Computed values

Calculations on the (21-30) surface of Hf2ZrN (space group P63/mmc) with r2SCAN yield a work function φ of 3.33 eV.